DFT results

- Y2RhSn2 (No. 12): r2SCAN mean Bader charge (Y) 1.64 e, mean Bader charge (Rh) -1.50 e, mean Bader charge (Sn) -0.89 e
- Zr2InSb2 (No. 127): r2SCAN mean Bader charge (Zr) 1.31 e, mean Bader charge (In) -0.30 e, mean Bader charge (Sb) -1.16 e
- Y2MgMnC (No. 123): r2SCAN mean Bader charge (Y) 1.44 e, mean Bader charge (Mg) -0.56 e, mean Bader charge (Mn) -0.27 e, mean Bader charge (C) -2.05 e
- Na2GdIO6 (No. 14): r2SCAN mean Bader charge (Na) 0.89 e, mean Bader charge (Gd) 2.21 e, mean Bader charge (I) 3.71 e, mean Bader charge (O) -1.28 e
- RaThP2 (R-3m): r²SCAN+rVV10 mean Bader charge (Ra) 1.36 e, mean Bader charge (Th) 2.11 e, mean Bader charge (P) -1.73 e
- Ti2Nb4In3C3 (No. 15): r2SCAN mean Bader charge (Ti) 1.45 e, mean Bader charge (Nb) 1.22 e, mean Bader charge (In) -0.64 e, mean Bader charge (C) -1.96 e
- La2Y3Mg (P-1): r2SCAN mean Bader charge (La) -0.15 e, mean Bader charge (Y) 0.43 e, mean Bader charge (Mg) -0.99 e
- Mg3Rh3Si8 (No. 216): r2SCAN mean Bader charge (Mg) 1.55 e, mean Bader charge (Rh) -1.63 e, mean Bader charge (Si) 0.06 e
- HfRh5Si (No. 123): r2SCAN mean Bader charge (Hf) 1.78 e, mean Bader charge (Rh) -0.55 e, mean Bader charge (Si) 0.96 e
- Mn5(SO3)2(SO4)(OH)4·2H2O (P21/m): r²SCAN+U mean Bader charge (Mn) 1.59 e, mean Bader charge (H) 0.62 e, mean Bader charge (S) 3.10 e, mean Bader charge (O) -1.39 e
- Cs2MgPo2 (Ibam): r²SCAN+rVV10 mean Bader charge (Cs) 0.75 e, mean Bader charge (Mg) 1.55 e, mean Bader charge (Po) -1.52 e
- AgGaTe2 (No. 115): r²SCAN+rVV10 mean Bader charge (Ag) 0.13 e, mean Bader charge (Ga) 0.72 e, mean Bader charge (Te) -0.42 e
- LuScIn (No. 194): r2SCAN mean Bader charge (Lu) 1.03 e, mean Bader charge (Sc) 1.26 e, mean Bader charge (In) -2.29 e
- Fe2Pt (No. 12): r2SCAN mean Bader charge (Fe) 0.38 e, mean Bader charge (Pt) -0.75 e
- MnPdCu14 (No. 38): r2SCAN mean Bader charge (Mn) 0.74 e, mean Bader charge (Pd) -0.55 e, mean Bader charge (Cu) -0.01 e
- K2Na2IO6 (C2/m): r2SCAN mean Bader charge (K) 0.86 e, mean Bader charge (Na) 0.88 e, mean Bader charge (I) 3.64 e, mean Bader charge (O) -1.19 e